Compound & Space group & Case & Method & Remark & Result \\
\hline
amorphous In-Ga-Zn oxide (In:Ga:Zn = 4:2:3) & - & Ga atom (neighbours O at 1.83, 1.94, 1.95, 1.98 and 2.01 Å; nearest metal Zn at 3.07 Å), defect-free, quenched sample 5 & HSE06 ΔSCF on r2SCAN geometries & not checked against measurements; a learned potential made the glass & core-level Ga 2p binding-energy shift (relative to its element's mean in the defect-free film) 0.30 eV \\
rock-salt MgO with 2 Be for Mg in 16 formula units & - & one quasi-random cell, (001) film clamped to the lattice of VN, space group P1, pseudocubic axes a ≤ b & GGA-PBEsol & not checked against measurements & lattice constant a 4.070 Å; lattice constant b 4.084 Å; lattice constant c 4.263 Å; volume per formula unit 17.71 Å³; largest deviation of a cell angle from 90° 0.5 degrees \\
2H-MoS$_{2}$ & P6$_{3}$/mmc & $\mathrm{C_{S}}$ defect, 2H polytype, at the measured lattice, charge 0, C3v symmetry, local vibrational mode: the highest of 2, 2-fold degenerate & r²SCAN & - & isotope shift of the harmonic wavenumber (¹³C in place of ¹²C at the defect's C) -22.5 cm-1 \\
SiMe2(NMe2)2 adsorbed on bare CoSi2(111), ending in a Si-Co-Si trilayer & - & coverage 0.91 per nm², intact & r2SCAN+rVV10 & - & shortest bond from adsorbate N to surface Si 2.11 Å; largest change in Si-N bond length on adsorption 0.113 Å; largest change in C-N bond length on adsorption 0.053 Å; largest change in Si-C bond length on adsorption -0.014 Å \\
an O vacancy with added H and F near the interface of amorphous HfO2 on amorphous InGa3Zn2O8 & - & 0.7 Å into the amorphous InGa3Zn2O8 from interface 1 & TASK & one site in one model; the glass itself may hold the carrier; the passivant doesn't stay bonded at the defect; the same calculation in HSE06 missed its lab check & transition level above valence band of amorphous InGa3Zn2O8 (+2/0) 2.56 eV \\
post-reactive complex in the gas-phase abstraction reaction of RuOF$_{4}$ with CH$_{3}$ to give RuOF$_{3}$ and CH$_{3}$F & - & total electron spin 1/2 & PBE0-D3(BJ)//ωB97X-D3(BJ) & not checked against measurements & enthalpy at 298 K relative to the separated reactants -225.7 kJ/mol \\
N_O defect in a-In-Ga-O (In/Ga = 1/5) & - & at an O position whose bonds measured 1.85 and 1.86 Å to Ga and 2.18 Å to In before the defect was introduced & HSE06 (relaxed in HSE06) & a learned potential made the glass; not checked against measurements, and a related check on crystals missed; one site in one model & transition level below conduction band (+1/0) 0.67 eV; transition level below conduction band (0/-1) 0.63 eV; transition level above valence band (+1/-1) 2.19 eV; transition level above valence band (+1/0) 2.18 eV; transition level above valence band (0/-1) 2.21 eV \\
single cadmium adatom on suspended monolayer SnS$_{2}$ (1T polytype) without defects & - & - & RPBE on r2SCAN+rVV10 geometries & the same calculation in r2SCAN+rVV10 missed its lab check & binding energy (at its deepest site, against the free atom, positive if bound) 0.36 eV; energy relative to the free atom (at the transition state for passing through) 2.46 eV \\
gas-phase electron-impact dissociative ionization IrCl(CO)$_{2}$ + e⁻ → CO⁺ + IrCl(CO) + 2e⁻ & - & - & B2GP-PLYP-D3(BJ)//ωB97X-D3(BJ) & not checked against measurements; includes a large, rough spin-orbit shift & thermochemical threshold energy at 0 K 16.84 eV \\
Si & Fd-3m & vacancy-type Frank partial dislocation, Burgers vector 1/3⟨111⟩, line along ⟨110⟩, fault plane (111), core structure: 5/7 ring, with every atom fourfold, dipole array with cores 16 Å apart & dielectric-dependent r2SCAN hybrid on r2SCAN geometries & the same calculation in HSE06 missed its lab check & highest filled level above the bulk valence band (with a bulk gap of 1.14 eV) 0.16 eV; lowest empty level above the bulk valence band (with a bulk gap of 1.14 eV) 0.90 eV \\
H at the (11-23)[1-100] symmetric tilt grain boundary in hcp Ru & - & interstitial, 1.21 solute atoms per nm² & r²SCAN & - & shortest H-Ru distance 1.83 Å; Bader charge of the H solute -0.18 e; expansion normal to the boundary, relative to the clean one 0.01 Å \\
the reaction AlH2(Cp)* → AlH2* + (Cp)* on Al-terminated Al3Ti(110) & - & - & harmonic transition-state theory on r2SCAN+rVV10//rev-vdW-DF2 & the same calculation in rev-vdW-DF2 missed its lab check on barriers; the saddle is mainly another motion than the bond's breaking & log10 of the forward rate constant in s⁻¹ (200 °C) 4.1; log10 of the forward rate constant in s⁻¹ (300 °C) 5.7; log10 of the forward rate constant in s⁻¹ (400 °C) 6.8; log10 of the backward rate constant in s⁻¹ (300 °C, per site at unit coverages) 9.6; log10 of the reaction probability per collision from the gas (300 °C) 0.0 \\
the gas-phase reaction Rh(cod)Cp → Rh(cyclo[CH2CH2CHCHCH2CHCHCH])Cp + H & - & cod: 1,5-cyclooctadiene & optB88-vdW//PBE0-D3(BJ) & not checked against measurements & reaction enthalpy at 298 K 355.4 kJ/mol \\
theta-Al$_{2}$Cu & I4/mcm & $\mathrm{Hf_{Al}}$ defect & GGA-PBEsol & not checked against measurements & relaxation volume 4.6 Å³; slope of the formation energy with tensile biaxial strain in the (001) plane 10 meV/%; slope of the formation energy with tensile strain under uniaxial stress along [100] 3 meV/% \\
InGaZnO$_{4}$ (amorphous, bare surface) & - & surface Zn atom (bonded to 3 O, and to N of the adsorbate; 1.6 Å below the adsorbate-free surface's top heavy atom) beside intact adsorbed HNMe2, coverage 0.86 × 10¹⁴ cm⁻² & r2SCAN ΔSCF on r2SCAN+rVV10 geometries & its lab check passed, but had no case like this; one small patch, and a learned potential made the glass; its calibration, in a metal, may not carry over & core-level Zn 2p3/2 binding energy (from the vacuum level of the adsorbate-free surface, calibrated to one measured line) 1027.33 eV \\
wurtzite Al$_{0.75}$Sc$_{0.25}$N co-doped with Mg (8.33% of cation sites) and Si (8.33% of cation sites) & - & fully relaxed Al$_{28}$Sc$_{12}$Si$_{4}$Mg$_{4}$N$_{48}$ supercell, one special quasi-random structure & r2SCAN+rVV10 & this method missed its lab check & electromechanical coupling kt² 16.2 % \\
the gas-phase dissociation Ti(NEtMe)4⁻ → Ti(NEtMe)3 + NEtMe⁻ & - & - & ωB97M-V//ωB97X-D3(BJ) & not checked against measurements & dissociation energy at 0 K 3.28 eV \\
Σ3 (111) symmetric tilt grain boundary about the [1-10] axis in CsCl-type NiAl, with S substituting for Ni & - & solute concentration per unit boundary area: 3.52 nm⁻² & r²SCAN & the solute changed the boundary's structure & shortest S-Ni distance 2.19 Å; shortest S-Al distance 2.33 Å; Bader charge of the S solute -1.59 e; expansion normal to the boundary, relative to the clean one 0.31 Å \\
B$_{2}$Ir$_{6}$Sn$_{5}$ & P-62m & after r2SCAN structural relaxation & HSE & - & ballistic conductance per area (across the (0001) plane) 0.349 ×10¹⁵ S/m²; ballistic conductance per area (across the (10-10) plane) 0.214 ×10¹⁵ S/m²; ballistic conductance per area (across the (11-20) plane) 0.220 ×10¹⁵ S/m²; ballistic conductance per area (across the (10-11) plane) 0.282 ×10¹⁵ S/m² \\
Si–Si bond rupture in aqueous medium with F⁻ as the etching species (silicon represented by the cluster SiH$_{2}$F–SiH$_{3}$) & - & associative attack at 1 molar etchant, with 3 more water molecules included explicitly & ωB97M-V/C-PCM//B3LYP-D4 & this method missed its lab check & Gibbs energy of the product complex relative to the separated reactants (25 °C) -113.7 kJ/mol \\
wurtzite-type Al$_{0.75}$Sc$_{0.25}$N with gallium substituted on 8.33% of the cation sites & - & (0001) film, +1% biaxial strain, Al$_{32}$Sc$_{12}$Ga$_{4}$N$_{48}$ SQS cell, homogeneous polarization switching via the h-BN-like structure & r²SCAN & - & spontaneous polarization (half the charge switched along c) 112.5 μC/cm² \\
polar orthorhombic (Pca21) Hf0.5Zr0.5O2 with Y on 6.25% of the cation sites and compensating vacancies on 1.56% of the O sites & - & (111) film at -1% biaxial strain, one quasi-random Hf15Zr15Y2O63 cell, uniform polarization reversal with the polar and spacer layers swapping roles & r²SCAN & not checked against measurements & switching barrier 48.8 meV per formula unit; energy of the reversed state relative to the start, with the dopants left in place 18.3 meV per formula unit; spontaneous polarization (half the charge switched along c) 49.0 μC/cm² \\
amorphous 1:1:4 indium-gallium-zinc oxide & - & O atom (neighbours Ga at 1.82 Å (which has 3 O), Ga at 1.89 Å (4 O), Zn at 2.03 Å (5 O); 2.74 Å from the defect) at an O vacancy (charge +1; the missing O was bonded to 1 In, 1 Ga and 1 Zn; nearest metals Ga at 1.7 Å, In at 2.1 Å, Zn at 2.4 Å, In at 3.5 Å and In at 3.5 Å) & r²SCAN & not checked against measurements; a learned potential made the glass; it may ionize in a larger cell; this form is never the stable one in HSE06 & isotropic ¹⁷O hyperfine coupling -94.0 MHz; principal ¹⁷O hyperfine value (smallest in size) -84.0 MHz; principal ¹⁷O hyperfine value (middle in size) -84.0 MHz; principal ¹⁷O hyperfine value (largest in size) -116 MHz \\
amorphous indium zinc oxide with an atomic In:Zn ratio of 1:3 & - & Zn atom (neighbours O at 1.95, 1.99, 2.03 and 2.11 Å; nearest metal Zn at 2.89 Å; 2.04 Å from the defect) at an O vacancy (charge +2; the missing O was bonded to 1 In and 4 Zn; nearest metals Zn at 2.0 Å, Zn at 2.0 Å, In at 2.3 Å, Zn at 2.8 Å and Zn at 2.9 Å) & r²SCAN & such values missed their lab check; a learned potential made the glass & quadrupole coupling C_Q of ⁶⁷Zn 25.7 MHz; field-gradient asymmetry η 0.67 \\